Calculated properties

Formula, Functional, Remark, Reaction enthalpy at 298 K [kJ/mol]
gas-phase reaction MoO3 → MoO2 + O, ωB97M-V//PBE0-D3(BJ), not checked against measurements, 556.0
gas-phase reaction SiH3Cl → SiHCl + H2, ωB97M(2)//PBE0-D3(BJ), -, 197.9